compound & space group & system & method & remark & result & observed \\
\hline
Cd2HgSeTe2 & P3m1 & - & M05-2X & - & theoretical largest Eg near the Fermi energy 2.978 eV; theoretical E_gap (HOMO-LUMO) 2.978 eV & - \\
Zn7Se6Te & Imm2 & neutral Se vacancy defect (Vac_{Se}) (site 2 of 3), 28 atoms per supercell, pure elements as reference & MACE-MPA-0 (machine-learned potential) & - & energy of formation 3.6 eV & - \\
wolframite NiWO4 & - & As atom occupying a W lattice site (As_{W}), 25% As-doped & WC & not the ground state & theoretical largest Eg near the Fermi energy 0.256 eV; theoretical E_gap (HOMO-LUMO) 0.000 eV & undoped NiWO4 (wolframite, P2/c): band gap 2.97 eV \\
Mg2Cd6S3Se5 & Cm & Au atom occupying a Mg lattice site (Au_{Mg}) (site 1 of 2), on 1 of 4 sublattice sites & r2SCAN & - & unit-cell parameter a 28.76 angstrom; unit cell dimension b 4.223 angstrom; lattice constant c 7.323 angstrom; average distance from the dopant site to its 4 nearest neighbors 2.584 angstrom; relative change in volume per atom 0.002 % & - \\
ZrPtNi4 & F-43m & - & LDA & - & volume per atom 12 A^3/atom & - \\
La4AuAg2Ga & R-3m & - & PET-OMAD-S (machine-learned potential) & - & volume per atom 26 A^3/atom & - \\
Sc3HfSn2C2 & P3m1 & (11-20) surface, 6.7 Å thick layer & HISS & doubtful: it includes the strain energy of another functional's geometry & surface energy σ 1.8 J/m^2 & - \\
Pt2Sn3 & R-3c & Pb atom occupying a Sn lattice site (Pb_{Sn}), on 1 of 18 sublattice sites & PBEsol & - & DOS near EF (about ±0.4 eV) 0.424 states/eV per atom & - \\
ZrBi & P213 & neutral N interstitial, 32-atom cell, Zr-rich & SevenNet-l3i5 (machine-learned potential) & - & energy of formation -1.7 eV & - \\
Ba5LaO6 & C2/m & neutral Ba vacancy defect (Vac_{Ba}) (site 3 of 3), 36 atoms per supercell, pure elements as reference & PBEsol & - & energy of formation 1.4 eV & - \\
Pb5SSe2Te2 & Imm2 & (010) surface, 9.3 Å thick layer & PBEsol & - & surface energy σ 0.2 J/m^2 & - \\
Rh3Bi2Se2 & C2/m & - & PBEsol & - & formation energy -0.4 eV atom⁻¹ & - \\
Hf2NbCr2C5 & R3m & neutral Hf antisite on the Nb site (Hf_{Nb}), 40 atoms per supercell, pure elements as reference & SevenNet-0 (machine-learned potential) & - & energy of formation -0.9 eV & - \\
La2Cu3Ga6 & P-62m & (10-10) surface, 19.7 Å thick layer & HSE06 & - & DOS near EF (about ±0.2 eV) 0.483 states/eV per atom & - \\
Ca2SnGeSe4 & P2/m & neutral Se vacancy defect (Vac_{Se}) (next to 3 Ca, 1 Ge and 2 Sn), 32 atoms per supercell, pure elements as reference & optB88-vdW & - & energy of formation 3.0 eV & - \\
Cr2HfVN4 & R3m & (11-20) surface, 7.6 Å film & PBEsol & doubtful & vacuum work function 3.8 eV & - \\
BaScAuS3 & Cmcm & (110) surface, 3.8 Å thick layer & r2SCAN & - & VBM depth below vacuum 5.1 eV & - \\
AuSn2Bi & R-3m & - & PBEsol & - & lowest zone-center optical phonon frequency (negative if imaginary) 49.82 cm^-1 & - \\
SrAu8Ag3 & Cm & Li atom occupying an Ag lattice site (Li_{Ag}) (next to 3 Ag, 12 Au and 1 Sr), on 1 of 9 sublattice sites & r2SCAN & - & substitutional energy -1.0 eV & - \\
Y4AsSe3 & Pm-3m & Te atom occupying a Se lattice site (Te_{Se}), on 1 of 12 sublattice sites & r2SCAN+SOC & doubtful: it includes the strain energy of another functional's geometry & substitutional energy 1.3 eV & - \\
TiRhCoSn & F-43m & Ga atom occupying a Sn lattice site (Ga_{Sn}), on 1 of 8 sublattice sites & PBEsol+DMFT & not the ground state & largest long-lived d-shell local moment in the paramagnetic state 1.106 μB; instantaneous d-shell moment (maximum over sites) 1.607 μB & - \\
ScTa2Ru & Immm & (100) surface, 9.5 Å film & HSE06 & - & DOS near EF (about ±0.2 eV) 0.796 states/eV per atom & - \\
Pd4Cu3In2 & C2/m & (010) surface, 6.0 Å thick layer & PBEsol & - & vacuum work function 4.7 eV & - \\
Cd2HgTe3 & C2 & vanadium atom occupying a Cd lattice site, 5.56% V-doped & PBEsol & - & theoretical E_gap (HOMO-LUMO) 0.190 eV & - \\
Rh4InSn6 & I-42m & - & r2SCAN & - & unit-cell parameter a 6.897 angstrom; lattice constant c 9.736 angstrom; calculated density 8.882 g/cm^3; mean NN distance 2.646 angstrom; minimum interatomic distance 2.589 angstrom & - \\
In6GaP7 & Imm2 & Pb atom occupying an In lattice site (Pb_{In}) (site 3 of 3), on 1 of 12 sublattice sites & HSE06 & - & theoretical largest Eg near the Fermi energy 0.801 eV; theoretical E_gap (HOMO-LUMO) 0.000 eV & - \\
Sr4Mg4GaSiSn2 & Pm & - & PBEsol & - & theoretical energy gap 0.0 eV & - \\
Pb4CdTe5 & C2/m & - & HSE06 & - & theoretical Eg (direct) 1.181 eV & - \\
MgScCuZn & F-43m & (110) surface, 9.0 Å thick layer & PBEsol & - & vacuum work function 3.8 eV & - \\
Se & C222_1 & - & rev-vdW-DF2 & - & electron effective mass 0.92 m_e & - \\
K2MgH4 & I4/mmm & (001) surface, 13.4 Å film & PBEsol & - & surface energy σ 0.1 J/m^2 & - \\
Ta2NbVO10 & Amm2 & neutral vanadium interstitial, simulation box of 28 atoms & SCAN & - & cell spin magnetic moment 5 μB; largest local magnetic moment (spin contribution) 1.861 μB & - \\